Simulation summary

Within r²SCAN, Be2SSe (space group I-42d) (pressurized to 4 GPa) is found to have a length of lattice vector a of 4.945 Å, a unit-cell parameter c of 9.884 Å, a theoretical density of 3.546 g/cm3, an average nearest-neighbor distance ⟨dNN⟩ of 2.116 Å, a shortest bond length from Be to its first coordination sphere of 2.090 Å and a maximum distance from Be to its first-shell neighbors of 2.194 Å.
Within r2SCAN+rVV10, Fr2MnI2Cl4 (space group I4/mmm) (-1% biaxial strain in the (001) plane) is found to have a magnetic moment per atom of 0.33 Bohr magnetons per atom.
Within GAM, In3GaN2As2 (space group Cm) ((010) biaxial strain, ε = +0.5%) (remark: without LO-TO splitting) is found to have a highest phonon wavenumber at q = 0 (without LO–TO splitting) of 459 cm^-1.
Within GGA-PBEsol, SiO2 (space group Cc) is found to have a wavenumber of the lowest-lying optical phonon at the Brillouin zone centre (negative if imaginary) of 36.08 cm^-1, an average electronic part of the relative permittivity of 2.222 and a n∞ (orientational average) of 1.491. When it is measured, the refractive index is 1.47 (tridymite, at 589 nm, average over directions). When SiO2 (phase not stated) is measured, the electronic permittivity is 2.3 (square of refractive index).
Within r²SCAN, zinc-blende BeSe (space group F-43m) (+1.5% biaxial strain in the (001) plane) is found to have a wavenumber of the lowest-lying optical phonon at the Brillouin zone centre (negative if imaginary) of 479.8 cm^-1, a lattice thermal conductivity (κxx + κyy + κzz)/3 at 300 K of 92.42 W/(m·K), a phonon thermal conductivity perpendicular to the c-axis at 300 K of 92.97 W/(m·K), a lattice thermal conductivity in the c direction at 300 K of 91.31 W/(m·K) and a direction-averaged lattice contribution to the thermal conductivity at 300 K with every element isotopically pure of 207.4 W/(m·K).
Within SCAN, Ag2CdGeTe4 (space group I-4) (remark: doubtful: the gap is so narrow that the bands may be crossed or inverted) is found to have a calculated band-gap energy of 0.13 eV.
Ca2H2BrI (space group P4mm) (with the lattice vectors of Sr2H2BrI) was studied in PBEsol+D3(BJ), where its calculated band-gap energy equals 2.82 eV.
Sb2SSeTe (space group P2_1/m) ((010) biaxial strain, ε = +1%) was studied in r2SCAN+D3(BJ), where its length of lattice vector a equals 7.174 Å, its b-axis length equals 4.060 Å, its unit-cell parameter c equals 10.44 Å, its theoretical density equals 5.446 g/cm3, its average nearest-neighbor distance ⟨dNN⟩ equals 2.701 Å and its shortest bond length from Sb to its first coordination sphere equals 2.518 Å.
Within LAK, Pt2Ge (space group P-62m) (on the lattice of Ni2Ge) is found to have an electronic density of states near the Fermi level (within about 0.2 eV) of 0.159 states/eV per atom.
Bi4S4I3Cl (space group Cm) was studied in r2SCAN+D3(BJ), where its atomic volume equals 32.1 Å^3/atom.
MgHgZn2S4 (space group P3m1) was studied in MACE-MPA-0+D3(BJ) (machine-learned potential), where its modulus of rigidity (Hill average) equals 21.73 GPa, its Hill-averaged Young's modulus equals 58.79 GPa, its second-order elastic constant C11 equals 94.99 GPa, its second-order elastic constant C12 equals 54.60 GPa, its second-order elastic constant C13 equals 45.41 GPa and its second-order elastic constant C33 equals 118.8 GPa.
Within GGA-PBEsol, LiZn2GaAl (space group F222) is found to have an atomic volume of 17.2 Å^3/atom.